We ran hybrid DFT (HSE06) on Pr2Hf2O5S2 [I4/mmm] and found that its net magnetic moment is 0.36 μB per atom.
When Co4P4Se3S [R3] (biaxially strained by +2% in the (11-20) plane) is calculated with DFT (PBEsol), the energy relative to the unstrained cell is 11.62 meV/atom and the mean in-plane stress, positive in tension is 6.702 GPa.
We ran HSE12+SOC on WSnS4 [Cm] and found that its density of states within about 0.2 eV of the Fermi level is 0.186 states/eV per atom.
We ran DFT (PBEsol) on ZrMnPd6 [P4/mmm] (remark: without LO-TO splitting) and found that its highest zone-center phonon frequency is 211 cm⁻¹.
We ran MACE-MPA-0 (machine-learned potential) on Ti4Mn3Rh [P4/mmm] (remark: without LO-TO splitting) and found that its highest zone-center phonon frequency is 303 cm⁻¹.
When CaCu3SiGe3O12 [R-3] is calculated with PET-OMat-S (machine-learned potential), the volume is 9.5 Å³ per atom.
We ran DFT (PBEsol) on Fe5Ga [P4/mmm] and found that its net magnetic moment is 1.70 μB per atom.
We ran DFT (r2SCAN) on spinel ZnGa2O4 [Fd-3m] (-0.8% uniaxial strain along [001]) and found that its mean electron effective mass is 0.26 electron masses.
We ran DFT (PBEsol) on Ba2Li6In [P-3m1] (-1.5% [0001] uniaxial strain) and found that its volume is 27.7 Å³ per atom.
We ran revTPSS on SnSb3 [R-3m] and found that its volume is 29.0 Å³ per atom.
We ran HISS on Ag2SnGeSi2P6 [P1] (P1 site ordering, fraction of unlike pairs = 57%) (remark: doubtful: it includes the strain energy of another functional's geometry) and found that its energy relative to the P1 order with 71% unlike pairs is 1.018 meV/atom.
We ran rVV10 on C3H9In [P42/n] (external pressure of 3 GPa) and found that its lowest optical phonon at the zone centre (negative if imaginary) is -111.0 cm⁻¹.
When Mg3Pb5S8 [R3m] is calculated with DFT (r2SCAN), the mean electron effective mass is 0.77 electron masses.
When H3PSe4 [Cm] is calculated with TASK (remark: doubtful), the mean electron effective mass is 1.76 electron masses.
We ran hybrid DFT (HSE06) on RbLi2YCl6 [R-3] (in the unit cell of RbLi2BiCl6) and found that its theoretical smallest direct gap is 6.908 eV.
When Ti3Ru2Ir [I4/mmm] (biaxially strained by +1.2% in the (001) plane) is calculated with optPBE-vdW, the density of states within about 0.4 eV of the Fermi level is 0.976 states/eV per atom.
We ran DFT (r2SCAN) on YbH4P2 [I41/amd] and found that its volume is 16.0 Å³ per atom.
When TiTa2WS8 [P2/m] is calculated with DFT (LDA), the density of states within about 0.4 eV of the Fermi level is 0.475 states/eV per atom.
When PbHgSe2 [P3m1] is calculated with DFT (LDA), the mean electron effective mass is 0.11 electron masses.
When Au3GaTe4 [I-42m] is calculated with DFT (r2SCAN), the volume is 30.0 Å³ per atom.
We ran r²SCANh on ZrSnPt2Se8 [P1] (ε_biax = +2% in the (001) plane, all other strains zero) and found that its theoretical smallest direct gap is 1.567 eV.
We ran optPBE-vdW on NBT [C2/m] and found that its volume is 15.7 Å³ per atom.
When CsRbK2Pt2Te4 [C2] (biaxially strained by +1% in the (010) plane) is calculated with DD-r²SCANH+SOC, the theoretical smallest direct gap is 2.271 eV.
We ran MS2 on MoRu2Ni [P4/mmm] and found that its density of states within about 0.2 eV of the Fermi level is 0.561 states/eV per atom and its mean Fermi velocity is 5.154 10⁵ m/s.
When VHf2Se6 [P-31m] is calculated with DFT (r2SCAN), the density of states within about 0.2 eV of the Fermi level is 0.349 states/eV per atom, the spin polarisation near the Fermi level is 67.45 % and the largest spin moment on one atom is 1.499 μB.
When BaVO2H [P4/mmm] is calculated with DFT (r2SCAN), the formation energy is -2.26 eV per atom.
We ran DFT (r2SCAN) on Ge13SiC2 [Cm] (-2% [001] uniaxial strain) and found that its energy relative to the unstrained cell is 3.866 meV/atom and its uniaxial stress, positive in tension is -3.257 GPa.
When Cd4STe3 [P3m1] is calculated with PET-OMat-S (machine-learned potential), the shear modulus (Hill average) is 13.41 GPa, the Young's modulus (Hill average) is 35.93 GPa, the elastic constant C11 is 55.36 GPa, the elastic constant C12 is 30.15 GPa, the elastic constant C13 is 25.04 GPa and the elastic constant C33 is 64.32 GPa.
When BaRhO6Br [P312] is calculated with LAK, the theoretical band gap is 1.11 eV.
We ran WC on Ti3Co3GeSi2 [P-6] (+3% [0001] uniaxial strain, lateral dimensions fixed) and found that its density of states within about 0.2 eV of the Fermi level is 0.715 states/eV per atom.
When Co4CuRuAl2 [Cmmm] is calculated with DFT (LDA), the density of states within about 0.2 eV of the Fermi level is 1.221 states/eV per atom, the spin polarisation near the Fermi level is -47.42 % and the largest spin moment on one atom is 0.556 μB.
When Mo6Co7 mu phase is calculated with DFT (r2SCAN), the density of states within about 0.4 eV of the Fermi level is 1.081 states/eV per atom, the spin polarisation near the Fermi level is -21.47 % and the largest spin moment on one atom is 1.843 μB.